First-principles data

With WC, we obtain for a (100)-oriented Mg2Cd2HgTe5 surface [Imm2] (6.9 Å thick layer) a CBM depth below vacuum of 3.7 eV.